* Li4Y3BiS8 in R-3m, No. 166: r2SCAN shifted to the HSE06 gap with spin–orbit coupling onset of direct absorption at 1 per μm 3.10 eV, calculated onset above band gap 0.51 eV, onset of direct absorption at 10 per μm 3.25 eV, direct absorption at 589 nm 0.00 per μm, efficiency of an ideal solar cell 0.5 μm thick by direct absorption 2.9 %
* NbPdTe2 in P21/c, No. 14: r2SCAN+rVV10 plasma frequency 1.56 eV, rms Fermi velocity 2.57 ×10⁵ m/s, resistivity times mean free path 56.2 ×10⁻¹⁶ Ω m², lowest plasma frequency 0.91 eV, highest plasma frequency 2.24 eV, resistivity times mean free path along best axis 30.7 ×10⁻¹⁶ Ω m²
* SmIr3B2 in P6/mmm, No. 191: r²SCAN resistivity times mean free path along worst axis 25.1 ×10⁻¹⁶ Ω m²
* Ni5P6TeO24 in R3: r2SCAN+U formation energy -1.84 eV per atom
* EuMg3Ge3 in Cmcm, No. 63: r²SCAN volume 22.3 Å³ per atom
* La2Mg4PdPt in Amm2, No. 38: r²SCAN (remark: metallic, and in good metals electrons carry most of the heat) bulk over shear modulus 2.22, longitudinal sound speed 4.02 km/s, transverse sound speed 2.14 km/s, mean sound speed 2.39 km/s, Debye temperature 248 K, minimum lattice thermal conductivity 0.56 W/(m K)
* Ca4In3Ge in Pmm2: r²SCAN volume 29.3 Å³ per atom
* Y3CuN in Cmcm, No. 63: r²SCAN net magnetic moment 0.25 μB per atom
* CrS2 in Fd-3m, No. 227: r²SCAN formation energy -0.71 eV per atom
* RbSc5Te8 in C2/m, No. 12: r2SCAN+rVV10 electrons per atom (filled shells, Rb 4p) 6.0, band centre from the valence band top (filled shells, Rb 4p) -11.91 eV, electrons per atom (filled shells, Sc 3d) 1.7, band centre from the valence band top (filled shells, Sc 3d) -2.36 eV, electrons per atom (filled shells, Te 5s) 1.8, band centre from the valence band top (filled shells, Te 5s) -10.83 eV
* RbBaPaS4 in I4mm: r2SCAN+rVV10 distance to the next valence band 0.29 eV
* La2ScTe2S2 in I4/mmm: r2SCAN+rVV10 states at the Fermi level 0.56 per eV per atom
* Na3Ca4(PO4)3(TeO3) in P63, No. 173: r²SCAN nearest neighbours (P–O) 1.53 Å, nearest neighbours (Te–O) 1.88 Å, nearest neighbours (Ca–O) 2.33 Å, nearest neighbours (Na–O) 2.33 Å
* AgZrF6 in P-1, No. 2: r²SCAN mean field temperature 17 K, Curie Weiss temperature -18 K, magnon bandwidth 9.5 meV, fastest magnon speed 9.7 km/s, slowest magnon speed 0.66 km/s
* Mo2Ru5AlB2 in P4/mbm, No. 127: r²SCAN formation energy -0.40 eV per atom
* Ca2NiIrSn4 in Amm2, No. 38: r²SCAN elastic constant (C44) 37.2 GPa, elastic constant (C55) 36.6 GPa, elastic constant (C66) 66.3 GPa